Simulation summary

Task: estimate the HSE result for a neutral vacancy on the Ta sublattice (VTa) (site 2 of 2) in monoclinic AsNbPTa (space group Cc, no. 9) (calculated in a cell of 32 atoms).
Answer: theoretical electronic gap between occupied and empty levels 0.000 eV